{"formula": "S on N's site with added H near the interface of Al2O3 on GaN(0001)", "case": "interface 1 (Al2O3 on Ga-polar GaN(0001)), 4.1 Å into the GaN", "xc": "r²SCAN", "remark": "one site in one model; not checked against measurements", "binding energy (positive if bound) relative to a free H atom (charge +1 before and after) [eV]": -0.35, "binding energy (positive if bound) relative to a free H atom (Fermi level at the CBM of GaN) [eV]": 0.96}
{"formula": "interstitial O near the interface of orthorhombic Hf0.5Zr0.5O2(100) on amorphous Al2O3", "case": "2.4 Å into the amorphous Al2O3 from interface 1, bonded to 4 Al at charge 0, bonded to 3 Al at charge -2", "xc": "HISS", "remark": "one site in one model; not converged with the cell's size; the same calculation in HSE06 missed its lab check", "effective correlation energy U (charge -1) [eV]": -0.83}
{"formula": "zinc-blende boron monoarsenide", "case": "C interstitial defect (C_{i}), in the energetically most favorable arrangement on its migration route", "xc": "PBEsol", "remark": "not checked against measurements", "lowest principal value of the elastic dipole (positive if it expands the crystal) (charge -2, Fermi level at the valence band top) [eV]": -2.9, "middle principal value of the elastic dipole (positive if it expands the crystal) (charge -2, Fermi level at the valence band top) [eV]": 4.4, "highest principal value of the elastic dipole (positive if it expands the crystal) (charge -2, Fermi level at the valence band top) [eV]": 26.1}
{"formula": "Si3N4(10-10) (β), bare then modified, 2 N ⟶ 3 O at 0.8 nm⁻²", "case": "recoil ejection of Si from the surface, 0 K, 1.32 nm² cell, Si kicked outward along the normal, 3 Si-N and 1 Si-O bonds to the surface, 2.20 Å below the topmost atom", "xc": "r²SCAN", "mean length of its Si-N bonds to the surface (before the kick) [Å]": 1.73, "length of its Si-O bond to the surface (before the kick) [Å]": 1.63, "Bader charge of the kicked Si (before the kick) [e]": 3.11, "mean Bader charge of the N bonded to it (before the kick) [e]": -2.30, "mean Bader charge of the O bonded to it (before the kick) [e]": -1.62}
{"formula": "(100) surface of silicon, initially bare with p(2×2) buckled dimers, after addition of 13.5 fluorine atoms per square nanometer", "case": "one impact of a neutral 50 eV Ar atom, incident at 55° from the normal, on a line that passes 1.98 Å from F 1.0 Å above the top and 0.81 Å from F 0.9 Å above the top, slab at 0 K", "xc": "r²SCAN molecular dynamics", "remark": "the slab is thin for this impact; one trajectory, not a mean", "greatest depth of the Ar (below the host's highest atom, negative above it) [Å]": -1.31}
{"formula": "carbon", "sg": "Fd-3m", "case": "substitutional Be atom adjacent to a substitutional As atom (Be_{C}–As_{C}), charge -1, atom: As with 3 C at 1.79 Å and 1 Be at 1.81 Å, part of the defect", "xc": "PBEsol ΔSCF on r²SCAN geometries", "remark": "such values missed their lab check; one k-point can split like atoms by about 0.3 eV", "core-level As 3d binding-energy shift (relative to As on C's site at charge +1) [eV]": -3.51}
{"formula": "amorphous 1:3:2 indium-gallium-zinc oxide", "case": "O atom (neighbours Ga at 1.89 Å (which has 4 O), Zn at 1.93 Å (3 O), Ga at 1.96 Å (5 O); 2.99 Å from the defect) at an O vacancy (charge 0; the missing O was bonded to 2 Ga and 1 Zn; nearest metals Ga at 1.5 Å, Ga at 1.6 Å, Zn at 1.9 Å, Ga at 3.5 Å and Zn at 3.5 Å), spectral broadening 1 eV, measured ZnO peak used as the energy calibration standard", "xc": "r²SCAN with half a core hole", "remark": "such values missed their lab check; a learned potential made the glass", "peak energy of the O K-edge absorption (5th of 5 peaks) [eV]": 543.5}
{"formula": "a free-standing (101) film of 6 cation layers cut from anatase (I41/amd) TiO2", "case": "2×1 cell, bare, doped with 1 N for O and 1 F for O per 39 Å² cell, dopants in the outermost cation layer", "xc": "r²SCAN on r²SCAN+rVV10 geometries", "remark": "not checked against measurements", "solution energy (taking up HF and NH3 and giving off H2O) [eV per N]": 1.118, "change on doping in the vacuum-level step (face near the dopants minus far face) [eV]": -0.07}